1. TiFe6Al in P4/mmm: r²SCAN absorption of a small sphere in water (400 to 700 nm) 13 μm²/μm³, absorption of a small sphere in water (700 to 1350 nm) 3.9 μm²/μm³
2. triclinic PdSb2F12 in P-1: r2SCAN+rVV10 mean Bader basin volume (Pd) 15.5 Å³, mean Bader basin volume (Sb) 8.4 Å³, mean Bader basin volume (F) 14.4 Å³
3. tetragonal ordered Mg0.5Zn0.5Po in I-42d: r2SCAN+rVV10 hole mass (in the ab plane) 0.63 m_e, hole mass (along c) 0.60 m_e
4. tetragonal CrSr3SbO7 in I4mm: HSE calculated least direct gap 2.20 eV, calculated band gap with spin-orbit coupling 1.91 eV
5. orthorhombic PdNiHf in Amm2: r²SCAN permittivity at 633 nm (ε1) 4.0, permittivity at 633 nm (ε2) 21
6. (ClO2)GeF5 in C2221: r2SCAN+rVV10 shifted to the HSE06 gap onset of direct absorption at 1 per μm 3.99 eV, calculated onset above band gap 0.05 eV, onset of direct absorption at 10 per μm 4.08 eV, direct absorption at 589 nm 0.00 per μm, efficiency of an ideal solar cell 0.5 μm thick by direct absorption 0.0 %
7. monoclinic TlUO8HSe2 in P21/c: HSE calculated least direct gap 3.86 eV, calculated band gap with spin-orbit coupling 3.63 eV, calculated least direct gap with spin-orbit coupling 3.64 eV
8. tetragonal SnBa4P in P4/mmm: r²SCAN reflectance (450 nm) 36 %, reflectance (550 nm) 33 %, reflectance (633 nm) 31 %, reflectance (650 nm) 31 %
9. Sr5Zn4Al in P4/mmm: r²SCAN electrons per atom (filled shells, Zn 3d) 10, band centre from the Fermi level (filled shells, Zn 3d) -7.20 eV, electrons per atom (filled shells, Al 3p) 2.8, band centre from the Fermi level (filled shells, Al 3p) -1.07 eV
10. monoclinic Zr2Hf3Ge4 in P21/c: r²SCAN electrons per atom (filled shells, Ge 4p) 3.0, band centre from the Fermi level (filled shells, Ge 4p) -3.13 eV
11. tetragonal Ga6AuY in P4/mmm: r²SCAN unscreened plasma energy of free electrons 4.68 eV, least unscreened plasma energy over polarisations 3.41 eV, lowest plasmon 13.75 eV, plasmonic quality −ε1/ε2 at 633 nm 0.18, sunlight absorbed by an opaque piece 32 %, daylight through a 10 nm film 15 %
12. rhombohedral ScTl2NaI6 in R3: r2SCAN+rVV10 quadrupole coupling size (Sc) 0.900 MHz, highest NQR line (Sc) 0.193 MHz
13. orthorhombic ZnPdHf4 in Cmmm: r²SCAN mean Bader basin volume (Hf) 17.8 Å³, mean Bader basin volume (Pd) 23.5 Å³, mean Bader basin volume (Zn) 19.2 Å³
14. orthorhombic HfLa3N4 in Cmmm: r²SCAN field gradient Vzz (Hf) -19.9 ×10²¹ V/m², field gradient's asymmetry (Hf) 0.41, quadrupole coupling size (Hf) 1619 MHz, highest NQR line (Hf) 341 MHz
15. monoclinic Ba3P2S8 in P21/c: r2SCAN+rVV10 elastic constant (C46) -2.1 GPa
16. monoclinic PaLi2Cs2Te4 in C2/m: r2SCAN+rVV10 nearest neighbours (Li–Te) 2.76 Å, nearest neighbours (Pa–Te) 3.08 Å, nearest neighbours (Cs–Te) 3.84 Å